formula & space group & system & functional & result & experiment \\
\hline
MgHfWO$_6$ & R3 & - & DFT-r2SCAN & ρ 7.26 g/cm3; energy above the lowest-energy combination of other phases 102 meV/atom; cohesion energy 6.61 eV/atom & - \\
FeZrTe & F-43m & - & r2SCAN+rVV10 & ρ 8.29 g/cm3; energy above the lowest-energy combination of other phases 246 meV/atom; cohesion energy 4.94 eV/atom & - \\
Pd$_4$ZnAl$_3$ & I4/mmm & - & DFT-r2SCAN & ρ 8.40 g/cm3; energy above the lowest-energy combination of other phases 22 meV/atom; cohesion energy 4.40 eV/atom; D(E$_F$) 0.32 per eV per atom & - \\
InSb3O6 & P21 & - & r2SCAN+rVV10 & ρ 5.61 g/cm3; cohesion energy 4.30 eV/atom & - \\
KSiB$_3$ & R-3m & - & r2SCAN+rVV10 & ρ 2.58 g/cm3; cohesion energy 5.04 eV/atom & - \\
Mn$_2$TaGa & Fm-3m & - & DFT-r2SCAN & ρ 10.29 g/cm3; energy above the lowest-energy combination of other phases 68 meV/atom; cohesion energy 4.46 eV/atom; D(E$_F$) 0.68 per eV per atom & - \\
BiAuO2 & Pnma & - & DFT-r2SCAN & ρ 10.14 g/cm3; energy above the lowest-energy combination of other phases 80 meV/atom; cohesion energy 3.60 eV/atom & - \\
Gd$_2$AsO$_2$ & P-1 & - & DFT-r2SCAN & ρ 7.09 g/cm3; energy above the lowest-energy combination of other phases 61 meV/atom; cohesion energy 6.21 eV/atom & - \\
Tb$_3$Al & Pm-3m & - & DFT-PBEsol & ρ 8.09 g/cm3; energy above the lowest-energy combination of other phases 11 meV/atom; D(E$_F$) 1.17 per eV per atom & - \\
TiWCl6 & P-31m & - & r2SCAN+U+rVV10 & ρ 3.71 g/cm3; energy above the lowest-energy combination of other phases 35 meV/atom & - \\
YZr2B6 & P6/mmm & - & DFT-r2SCAN & ρ 5.72 g/cm3; energy above the lowest-energy combination of other phases -5 meV/atom; cohesion energy 6.78 eV/atom; D(E$_F$) 0.16 per eV per atom & - \\
Na$_2$SnS$_3$ & C2/m & - & DFT-r2SCAN & ρ 3.40 g/cm3; energy above the lowest-energy combination of other phases -41 meV/atom; cohesion energy 3.41 eV/atom & Na2SnS3 (α (low-temperature), monoclinic, C2/c): density = 3.43 g/cm³ (calculated from X-ray cell) \\
Zr(SeO3)2 & R-3 & - & r2SCAN+rVV10 & ρ 3.93 g/cm3; energy above the lowest-energy combination of other phases 35 meV/atom; cohesion energy 4.95 eV/atom & Zr(SeO3)2 (phase not stated): density = 4.3 g/cm³ \\
KGaSb$_4$ & Pnma & - & r2SCAN+rVV10 & ρ 5.08 g/cm3; energy above the lowest-energy combination of other phases -27 meV/atom; cohesion energy 2.83 eV/atom & - \\
BNH2 & Pmc21 & - & r2SCAN+rVV10 & ρ 1.27 g/cm3; energy above the lowest-energy combination of other phases 126 meV/atom; cohesion energy 4.52 eV/atom & BNH2 (tetragonal, P41212): density = 1.115 g/cm³ (115 K, calculated from lattice parameters) \\
Al$_3$Ge & Cmcm & spin-restricted & DFT-r2SCAN & ρ 3.36 g/cm3; cohesion energy 3.58 eV/atom; D(E$_F$) 0.334 per eV per atom & - \\
K$_2$PdC$_2$ & P-3m1 & - & DFT-r2SCAN & ρ 2.91 g/cm3; energy above the lowest-energy combination of other phases -25 meV/atom; cohesion energy 4.27 eV/atom & - \\
TlIn & I4$_1$md & - & DFT-r2SCAN & ρ 9.21 g/cm3; energy above the lowest-energy combination of other phases 50 meV/atom; cohesion energy 2.20 eV/atom; D(E$_F$) 0.45 per eV per atom & - \\
Sc3Ti5N8 & R-3m & - & DFT-r2SCAN & ρ 5.01 g/cm3; energy above the lowest-energy combination of other phases 8 meV/atom; cohesion energy 6.64 eV/atom; D(E$_F$) 0.36 per eV per atom & - \\
AgAl2Si2As5 & C2 & - & DFT-r2SCAN & ρ 4.39 g/cm3; energy above the lowest-energy combination of other phases 48 meV/atom; cohesion energy 3.64 eV/atom & - \\
FeTi$_3$Nb$_2$O$_{12}$ & Cmmm & - & r2SCAN+U & ρ 4.85 g/cm3; energy above the lowest-energy combination of other phases 34 meV/atom & - \\
MgAgAs-type hafnium nickel tin & - & - & DFT-r2SCAN & ρ 10.54 g/cm3; energy above the lowest-energy combination of other phases -199 meV/atom; cohesion energy 5.44 eV/atom & density = 10.5 g/cm³ (AgAsMg type, powder, X-ray density) \\
AgInSe2 & R-3m & - & r2SCAN+rVV10 & ρ 7.13 g/cm3; cohesion energy 3.28 eV/atom; D(E$_F$) 0.166 per eV per atom & AgInSe2 (I-42d): cohesive energy = 3.122 eV per atom (heat of atomization); AgInSe2 (chalcopyrite, I-42d): density = 5.81 g/cm³ (X-ray) \\
GdCuO$_2$ & P6$_3$/mmc & - & DFT-r2SCAN & ρ 6.56 g/cm3; energy above the lowest-energy combination of other phases 21 meV/atom; cohesion energy 5.90 eV/atom & - \\
AgVS$_2$ & P6$_3$/mmc & - & r2SCAN+rVV10 & ρ 5.39 g/cm3; energy above the lowest-energy combination of other phases 1 meV/atom; cohesion energy 4.37 eV/atom & - \\
osmium disilicide & Cmce & - & DFT-r2SCAN & ρ 9.66 g/cm3; energy above the lowest-energy combination of other phases -105 meV/atom; cohesion energy 6.27 eV/atom & density = 9.66 g/cm³ (orthorhombic) \\
Hf$_6$CN$_3$ & Pm & - & DFT-r2SCAN & ρ 13.27 g/cm3; energy above the lowest-energy combination of other phases 2 meV/atom; cohesion energy 7.46 eV/atom; D(E$_F$) 0.38 per eV per atom & - \\
Ni$_6$Pd & R-3 & - & DFT-r2SCAN & ρ 9.69 g/cm3; energy above the lowest-energy combination of other phases 34 meV/atom; cohesion energy 4.54 eV/atom; D(E$_F$) 1.19 per eV per atom & - \\
Zr2BSe & R-3m & - & DFT-r2SCAN & ρ 6.41 g/cm3; energy above the lowest-energy combination of other phases 44 meV/atom; cohesion energy 6.23 eV/atom; D(E$_F$) 0.32 per eV per atom & - \\
DyKTe₂ & R3̄m & - & r2SCAN+rVV10 & ρ 5.46 g/cm3; energy above the lowest-energy combination of other phases -158 meV/atom & - \\
Na3Li2Cu3Ti4O12 & Cmcm & - & r2SCAN+U & ρ 4.21 g/cm3; energy above the lowest-energy combination of other phases 3 meV/atom & - \\
GaMoO$_3$ & P6$_3$/mmc & - & r2SCAN+U & ρ 6.33 g/cm3; energy above the lowest-energy combination of other phases -7 meV/atom & - \\